Formula	Symmetry	System	Method	Result	observed
delta-HfN	-	uniaxial [001] strain of -3%	DFT-PBE	ρ 13.98 g/cm³; nearest-neighbor distance averaged over all atoms 2.199 Å; minimum first-shell distance around Hf 2.199 Å; first-shell Hf bond distance (max.) 2.280 Å; mean transverse strain ε_trans 0.571 %	unstrained HfN (NaCl type, Fm-3m): density = 13.936 g/cm³ (powder, 302 K, X-ray diffraction)
InGaNSb	P3m1	-	DFT-PBEsol	lattice parameter a 3.869 Å; unit cell dimension c 6.600 Å; ρ 6.218 g/cm³; nearest-neighbor distance averaged over all atoms 2.183 Å	-